Sr4BiAsO (space group I4mm), at 300 K
functional: r2SCAN+rVV10
size of cubic forces relative to harmonic forces in per cent for classical thermal motion: 17
percent of heat-carrying phonon scattering due to four-phonon processes: 10
wave-like tunneling share of κL in percent: 6

zinc cyanamide (space group I-42d), holes
functional: HSE06 with spin–orbit coupling
Seebeck coefficient α for a doping density of 1e+18/cm³ at 300 K: 718 uV/K
Seebeck coefficient α for a doping density of 1e+19/cm³ at 300 K: 519 uV/K
Seebeck coefficient α for a doping density of 1e+20/cm³ at 300 K: 321 uV/K
Seebeck coefficient α for a doping density of 1e+21/cm³ at 300 K: 127 uV/K